- B2 TiCo (Pm-3m): r2SCAN, for the best-conducting or the mean polarisation (remark: above a zero of ε1 at 1.08 eV that is too damped to count) lowest plasmon energy (best-conducting or mean polarization) 8.72 eV
- LiY6Ni2 (Immm): r2SCAN, for the best-conducting or the mean polarisation (remark: above a zero of ε1 at 0.38 eV that is too damped to count) lowest plasmon energy (best-conducting or mean polarization) 12.19 eV
- Hf2NbMn3 (Amm2): r2SCAN, for the best-conducting or the mean polarisation (remark: above a zero of ε1 at 0.49 eV that is too damped to count) lowest plasmon energy (best-conducting or mean polarization) 17.98 eV
- Li2Cu3 (I4/mmm): r2SCAN, for the best-conducting or the mean polarisation lowest plasmon energy (best-conducting or mean polarization) 10.09 eV
- TiTeSe (P3m1): r2SCAN+D4, for the best-conducting or the mean polarisation (remark: above a zero of ε1 at 0.41 eV that is too damped to count) lowest plasmon energy (best-conducting or mean polarization) 6.42 eV
- NiGaSn (F-43m), wavelength: 555, thickness: 200: PBEsol, for the best-conducting or the mean polarisation (remark: above a zero of ε1 at 1.61 eV that is too damped to count) lowest plasmon energy (best-conducting or mean polarization) 14.33 eV
- Ti3P (P42/n): r2SCAN, for the best-conducting or the mean polarisation (remark: above a zero of ε1 at 1.01 eV that is too damped to count) lowest plasmon energy (best-conducting or mean polarization) 19.08 eV
- Ca3Ni4Sn4 (I-43m): r2SCAN, for the best-conducting or the mean polarisation (remark: above a zero of ε1 at 0.44 eV that is too damped to count) lowest plasmon energy (best-conducting or mean polarization) 12.83 eV
- Pt3Pb2Te2 (R-3m): r2SCAN, for the best-conducting or the mean polarisation (remark: above a zero of ε1 at 0.89 eV that is too damped to count) lowest plasmon energy (best-conducting or mean polarization) 13.79 eV
- Y4CBi2 (I4/mmm): r2SCAN+rVV10, for the best-conducting or the mean polarisation (remark: above a zero of ε1 at 1.72 eV that is too damped to count) lowest plasmon energy (best-conducting or mean polarization) 14.72 eV
- InTa3N4 (Pm-3m), wavelength: 633, thickness: 10: PBEsol, for the best-conducting or the mean polarisation (remark: above a zero of ε1 at 3.27 eV that is too damped to count) lowest plasmon energy (best-conducting or mean polarization) 14.96 eV
- Fe4Zn9 (I-43m): r2SCAN, for the best-conducting or the mean polarisation (remark: above a zero of ε1 at 0.90 eV that is too damped to count) lowest plasmon energy (best-conducting or mean polarization) 13.27 eV
- Nb2FeCo3 (P63/mmc): r2SCAN, for the best-conducting or the mean polarisation (remark: above a zero of ε1 at 0.89 eV that is too damped to count) lowest plasmon energy (best-conducting or mean polarization) 20.32 eV
- DyTh3Pd12 (P-3m1): r2SCAN, for the best-conducting or the mean polarisation (remark: above a zero of ε1 at 0.76 eV that is too damped to count) lowest plasmon energy (best-conducting or mean polarization) 10.78 eV
- Sc3Pt2In3 (P-62m): r2SCAN, for the best-conducting or the mean polarisation (remark: above a zero of ε1 at 2.71 eV that is too damped to count) lowest plasmon energy (best-conducting or mean polarization) 12.45 eV
- Zr2Co3Ge4 (Cmce): r2SCAN, for the best-conducting or the mean polarisation (remark: above a zero of ε1 at 0.68 eV that is too damped to count) lowest plasmon energy (best-conducting or mean polarization) 18.98 eV
- Lu2AuHg (Fm-3m): r2SCAN, for the best-conducting or the mean polarisation (remark: above a zero of ε1 at 1.79 eV that is too damped to count) lowest plasmon energy (best-conducting or mean polarization) 12.04 eV
- Np2Ni3Si5 (Ibam): r2SCAN, for the best-conducting or the mean polarisation (remark: above a zero of ε1 at 0.99 eV that is too damped to count) lowest plasmon energy (best-conducting or mean polarization) 17.75 eV
- YNiC2 (Amm2): r2SCAN, for the best-conducting or the mean polarisation (remark: above a zero of ε1 at 1.35 eV that is too damped to count) lowest plasmon energy (best-conducting or mean polarization) 15.72 eV
- WCo3 (P-6m2): r2SCAN, for the best-conducting or the mean polarisation (remark: above a zero of ε1 at 0.86 eV that is too damped to count) lowest plasmon energy (best-conducting or mean polarization) 15.08 eV
- Pd6CuTe (Fm-3m): r2SCAN, for the best-conducting or the mean polarisation (remark: above a zero of ε1 at 6.05 eV that is too damped to count) lowest plasmon energy (best-conducting or mean polarization) 21.61 eV
- PrAgSb2 (P4/nmm): r2SCAN, for the best-conducting or the mean polarisation (remark: above a zero of ε1 at 1.83 eV that is too damped to count) lowest plasmon energy (best-conducting or mean polarization) 13.98 eV
- Tc2Al (I4/mmm), wavelength: 350, thickness: 10: PBEsol, for the best-conducting or the mean polarisation (remark: above a zero of ε1 at 0.77 eV that is too damped to count) lowest plasmon energy (best-conducting or mean polarization) 18.08 eV
- Ta2Mn (I4/mmm): r2SCAN, for the best-conducting or the mean polarisation (remark: above a zero of ε1 at 0.99 eV that is too damped to count) lowest plasmon energy (best-conducting or mean polarization) 22.25 eV